Formula & Functional & Remark & Migration barrier of the pair of substitutional Ga and a vacancy on Ru sites (along [1-100]) [eV] & Migration barrier of the pair of substitutional Ga and a vacancy on Ru sites (along [11-2-6]) [eV] \\
\hline
Ga diffusion along the (11-21)[1-100] symmetric tilt grain boundary in hcp Ru & GGA-PBEsol & the same calculation in r2SCAN missed its lab check & 1.47 & 1.54 \\